Calculated properties

the reaction cyclo[CCHCHCHCH]* → CHCHCHCHC* on Pt(111) was studied in rev-vdW-DF2, where its C–C separation in the transition state of the bond undergoing scission equals 2.04 angstrom, its abs(ν_imag) at the TS, rigid slab equals 495 cm-1, its Bader charge on the adsorbate in the transition state (net) equals -0.09 e and its ZPVE correction to the forward barrier height equals -0.07 eV.